Cd3Zn2S5, (100) film, about 8 Å thick ({110} on the underlying cubic axes); LDA; ionization potential: 6.19 eV